With RPBE, we obtain for PdLu₂ (I4/mmm, #139) (compare: structure) a volume calculated with the RPBE functional of 24.89 Å³ per atom and a RPBE formation energy of -0.563 eV atom⁻¹. Calculations on InBeF₃ (Pnma, #62) (compare: mixture) with RPBE yield a volume calculated with the RPBE functional of 20.37 Å³ per atom and a RPBE formation energy of -2.589 eV atom⁻¹.